First-principles data

## Li2FeAlO4 [C2221]
r2SCAN+U results
energy above the lowest-energy combination of other phases: 44 meV/atom

## cubic K$_{2}$TcCl$_{6}$ [Fm-3m, No. 225]
HSE06 results
calculated minimum direct band gap: 3.26 eV

## monoclinic NaSbTe$_{2}$ [C2/c, No. 15]
r2SCAN results
net magnetic moment μ: 0.00 μ_B/atom

## tetragonal KSrMn$_{3}$As$_{3}$ [P4/nmm, No. 129]
r2SCAN results
atomic volume: 22.9 Å3/atom

## ScRhGa5 [P4/mmm]
r2SCAN results
heat of formation: -0.58 eV atom⁻¹

## Bi2Hf2S7 [P-3m1]
r2SCAN+rVV10 results
net magnetic moment μ: 0.00 μ_B/atom

## tetragonal Sr$_{2}$Ca$_{3}$Mn$_{3}$O$_{12}$ [I4mm, No. 107]
r2SCAN results
atomic volume: 12.4 Å3/atom

## Al3CePd2 [P6/mmm, hexagonal]
r2SCAN results
calculated density: 6.63 g/cc
energy above the lowest-energy combination of other phases: -53 meV/atom
cohesive energy: 4.69 eV atom⁻¹
electronic DOS g(E$_{F}$): 0.59 per eV per atom

## orthorhombic Na$_{2}$CoO$_{3}$ [Cmc2$_{1}$, No. 36]
r2SCAN+U results
calculated density: 3.02 g/cc
energy above the lowest-energy combination of other phases: 64 meV/atom

## tetragonal LiAg$_{2}$VO$_{4}$ [I-42m, No. 121]
r2SCAN results
calculated density: 5.33 g/cc
energy above the lowest-energy combination of other phases: 30 meV/atom
cohesive energy: 4.58 eV atom⁻¹

## Ba7Ir4 [I-43m]
r2SCAN results
atomic volume: 35.0 Å3/atom

## NaB2CN [Pmmn]
the RPA on the volume (on PBEsol's orbitals) results
RPA atomic volume: 10.92 Å3/atom